First-principles data

Q: What does r²SCAN give for an In atom (bonded to 5 O; 3.01 Å from the defect) at interstitial H (charge -1; as a hydroxyl; nearest metals In at 2.5 Å, In at 2.7 Å, Ga at 2.9 Å, In at 3.0 Å and Ga at 3.0 Å) in amorphous InGaZnO4 of low density (5.53 g/cm³) (remark: such values missed their lab check, which had only other elements; a learned potential made the glass; it may ionize in a larger cell; metals trap two of the electrons, and in HSE06 such forms are almost never as stable as charge +1)?
A: The ¹¹⁵In quadrupolar coupling constant C_Q is 183 MHz and the asymmetry η_Q of the quadrupole coupling tensor is 0.72.